{"formula": "CuBSSe", "sg": "#24", "xc": "r2SCAN+D4", "hole effective mass (harmonic mean over directions) [m₀]": 0.640}
{"formula": "Mg4ZnSe5", "sg": "I4/m", "xc": "EV93", "remark": "doubtful", "hole effective mass (harmonic mean over directions) [m₀]": 0.616}
{"formula": "TiSnPtS6", "sg": "#146", "xc": "DFT-r2SCAN", "hole effective mass (harmonic mean over directions) [m₀]": 1.034}
{"formula": "BSeF", "sg": "#156", "xc": "r2SCAN+D3(BJ)", "remark": "doubtful", "hole effective mass (harmonic mean over directions) [m₀]": 0.331}
{"formula": "Al3As2Bi", "sg": "Imm2", "xc": "N12", "remark": "doubtful", "hole effective mass (harmonic mean over directions) [m₀]": 0.346}
{"formula": "BiSbIn2O6", "sg": "#146", "xc": "DFT (LDA)", "hole effective mass (harmonic mean over directions) [m₀]": 2.067, "Hill shear modulus [GPa]": 27.21, "E_VRH [GPa]": 74.27, "maximum phonon frequency at Γ (simulation cell) [cm^-1]": 617.9, "Poisson's ratio (Voigt–Reuss–Hill average)": 0.365, "longitudinal wave velocity of the polycrystalline aggregate [km/s]": 4.068}
{"formula": "MgCd3S2Te2", "sg": "#156", "xc": "SCAN", "hole effective mass (harmonic mean over directions) [m₀]": 0.308}
{"formula": "K2AuCuSe2", "sg": "#12", "xc": "DFT-PBEsol", "hole effective mass (harmonic mean over directions) [m₀]": 0.350, "Hill shear modulus [GPa]": 6.77, "E_VRH [GPa]": 18.01, "Poisson's ratio (Voigt–Reuss–Hill average)": 0.330, "longitudinal wave velocity of the polycrystalline aggregate [km/s]": 2.440}